Computed values

A C atom (in CO2; bonded to 2 O, and to N of the surface) of reacted CO2 (turned into CHNO2 (with NH from the slab, on Ti)) on NH/TiN(111) (1 ML, bulk-continuation N sites) (surface coverage 1.08 nm⁻²) was studied in r²SCAN ΔSCF on r²SCAN+rVV10 geometries (remark: not checked against measurements; an idealized termination; other products may be lower), where its C 1s BE shift from C with 2 bonded O neighbors in CO$_2$ vapor (WF of the adsorbate-free surface added) equals -7.17 eV, its carbon 1s chemical shift (initial-state part, relative to carbon bonded to 2 O in CO$_2$ vapour, after adding the work function of the surface without adsorbates) equals -3.24 eV and its final-state (FS) term of the C 1s CLS (ref. C bound to 2 O in CO$_2$ gas, adsorbate-free surface WF added) equals -3.93 eV. Oxygen substituting for nitrogen adjacent to oxygen substituting for nitrogen in wurtzite AlN [P6$_3$mc, no. 186] (q = +1, S = 1/2, approximate Cs symmetry) was studied in DD-PBE0 on HSE06 geometries (remark: this charge is never the stable one), where its total spin population on the Al atoms equals 0.58 electrons, its total spin population on the N atoms equals 0.23 electrons and its total spin population on the O atoms equals 0.19 electrons. the reaction CH3CH2OH* + Br* → CH3CH2O* + HBr* on Mo(110) precovered with 5.3 Br per nm² (1.12 nm² cell) was studied in harmonic transition-state theory on rev-vdW-DF2 (remark: this method missed its lab check on clean surfaces' barriers; the layer rearranges into a higher form than its reference, and a lower one may exist), where its log10 of the forward reaction rate per site in s⁻¹ at unit coverages and 200 °C equals 1.4, its log10 of the forward reaction rate per site in s⁻¹ at unit coverages and 300 °C equals 3.2, its log10 of the forward reaction rate per site in s⁻¹ at unit coverages and 400 °C equals 4.5 and its log10 of the reverse rate constant in s⁻¹ at 300 °C, per site at unit coverages equals 9.9. Within B3LYP-D4/C-PCM, the second transition state in the aqueous cleavage of the In-As bond of In(OH)2(H2O)-AsH2 (a cluster model of InAs) by acid hydrolysis with H3O⁺ (1 further explicit water, etchant at 1 mol/L, hydrolysis; at this point: In-As breaks) is found to have a r(In–As_leaving) of 3.595 Å and an absolute value of the imaginary frequency of 68 1/cm. Within LC-ωPBE-D3(BJ)/SMD//B3LYP-D4, the aqueous cleavage of the In-O bond of In(OH)2(H2O)-OSn(OH)3 (a cluster model of an oxide of In, Ga, Zn or Sn, such as IGZO or ITO) by H2O2 (keeping its O-O bond) (extra explicit waters: 3, etchant: 1 M, path: new group binds to the metal first) (remark: this method missed its lab check; the metal has fewer neighbors than in many solids, so may react far more easily than its film; the metal may hold too few waters; ωB97M-V's barriers on metals are below measured ones; forms with a further bridge, which can be much lower, were left out) is found to have a largest free energy barrier at 25 °C measured from the reactants or any preceding minimum of 52.4 kJ mol⁻¹ and a log10(k$_{Eyring}$/s⁻¹) per bond at 25 °C with 1 mol/L etchant of 3.6. Within HSE06 (partly with r²SCAN force constants) + T-matrix and Boltzmann transport, interstitial boron in wurtzite GaN (charge state +1, free-carrier scattering neglected, defect concentration 1 × 10²⁰ cm⁻³, directionally averaged) (remark: the same calculation in r2SCAN missed its lab check on dopants that give free carriers; the defect's scattering is probably a little low) is found to have a lattice thermal conductivity reduction at 300 K of 47 % and an extra thermal resistivity at T = 300 K of 3.8 m K/kW. Within one-shot HSE06 on r²SCAN+rVV10 orbitals and geometries, a free-standing (-111) film of 6 cation layers cut from monoclinic (P21/c) ZrO2 (bare, doped with 1 Ba for Zr and 1 O vacancy per 44 Å² cell, dopants in the outermost cation layer) (remark: not checked against measurements) is found to have a solution energy per barium atom from rock-salt BaO, releasing monoclinic ZrO$_2$ of -1.161 eV per Ba. Within HSE06+D3(BJ), a Se vacancy decorated with O near the amorphous Al$_2$O$_3$/monolayer WSe$_2$ interface (1.6 Å from interface 1, on the WSe$_2$ monolayer side) (remark: one site in one model) is found to have a M$_{tot}$ (spin) for charge state -2 of 0.00 Bohr magnetons, a closest-neighbor bond length of the O atom, to Al, charge state -2 of 1.849 Å and a partial charge of the oxygen atom from intrinsic atomic orbitals, charge state -2 of -0.83 e.